Within binary-encounter-Bethe (BEB) theory on Hartree-Fock orbitals with an ωB97M-V threshold, gaseous BMe(NH3) (name: ammine(methyl)boron) (remark: not checked against measurements) is found to have a σ_max (total electron-impact ionization) of 9.34 Å² and a peak position of the electron-impact ionization cross section of 63 eV.

gaseous PdMe (name: methylpalladium) was studied in binary-encounter-Bethe (BEB) theory on Hartree-Fock orbitals with an ωB97M-V threshold (remark: not checked against measurements; Hartree-Fock's electronic state may differ from DFT's), where its σ_max (total electron-impact ionization) equals 9.13 Å² and its peak position of the electron-impact ionization cross section equals 76 eV.

gaseous FeCl(CO) (name: carbonylchloroiron) was studied in binary-encounter-Bethe (BEB) theory on Hartree-Fock orbitals with an ωB97M-V threshold (remark: not checked against measurements; Hartree-Fock's electronic state may differ from DFT's), where its σ_max (total electron-impact ionization) equals 8.57 Å² and its peak position of the electron-impact ionization cross section equals 84 eV.

gaseous PMe2(OtBu) (name: (tert-butoxy)dimethylphosphine) was studied in binary-encounter-Bethe (BEB) theory on Hartree-Fock orbitals with an ωB97M-V threshold (remark: not checked against measurements), where its σ_max (total electron-impact ionization) equals 21.0 Å² and its peak position of the electron-impact ionization cross section equals 76 eV.

Within binary-encounter-Bethe (BEB) theory on Hartree-Fock orbitals with an ωB97M-V threshold, gaseous Zn(O2CH)2 (name: bis(formato)zinc) (remark: not checked against measurements) is found to have a σ_max (total electron-impact ionization) of 10.9 Å² and a peak position of the electron-impact ionization cross section of 104 eV.

Within binary-encounter-Bethe (BEB) theory on Hartree-Fock orbitals with an ωB97M-V threshold, gaseous InI3 (name: indium triiodide) (remark: not checked against measurements) is found to have a σ_max (total electron-impact ionization) of 18.6 Å² and a peak position of the electron-impact ionization cross section of 57 eV.

Within binary-encounter-Bethe (BEB) theory on Hartree-Fock orbitals with an ωB97M-V threshold, gaseous Rh(hfac)(C2H4) (name: (ethylene)(hexafluoroacetylacetonato)rhodium) (remark: not checked against measurements; Hartree-Fock's electronic state may differ from DFT's) is found to have a σ_max (total electron-impact ionization) of 25.8 Å² and a peak position of the electron-impact ionization cross section of 98 eV.

Within binary-encounter-Bethe (BEB) theory on Hartree-Fock orbitals with an ωB97M-V threshold, gaseous SiCl(SH) (name: chloro(sulfanyl)silicon) (remark: not checked against measurements) is found to have a σ_max (total electron-impact ionization) of 10.4 Å² and a peak position of the electron-impact ionization cross section of 62 eV.